[DD-PBE0 on HSE06 geometries] 4H-SiC in P63mc, Rh on Si's site, 4H polytype, charge -1, spin 1, on the hexagonal site of Si, about Cs symmetry, nucleus: C with 4 Si at 1.87 to 1.89 Å, 4.77 Å from the atom with the most spin, mean of 4 alike (remark: the ground state is unsure): isotropic ¹³C hyperfine coupling a = 7.36 MHz, axial ¹³C hyperfine coupling b (A∥ = a + 2b) = 0.89 MHz, net spin on the atom (in its Voronoi cell) = 0.017 electrons
[DD-PBE0 on HSE06 geometries] diamond (carbon), nearest-neighbor O(C)–Mg(C) pair, charge +2, spin 1, about C3v symmetry, nucleus: C with 4 C at 1.53 to 1.54 Å, 3.71 Å from the atom with the most spin, mean of 6 alike: isotropic ¹³C hyperfine coupling a = 2.35 MHz, axial ¹³C hyperfine coupling b (A∥ = a + 2b) = 0.84 MHz, net spin on the atom (in its Voronoi cell) = 0.010 electrons
[r2SCAN on HSE06 geometries] c-boron nitride, nearest-neighbor V(B)–C(N) pair, charge 0, spin 1, about C3v symmetry, nucleus: C with 3 B at 1.56 Å, part of the defect, 2.78 Å from the atom with the most spin (remark: in a test radical the isotropic part was over 25% off the all-electron value): isotropic ¹³C hyperfine coupling a = -7.09 MHz, axial ¹³C hyperfine coupling b (A∥ = a + 2b) = -4.45 MHz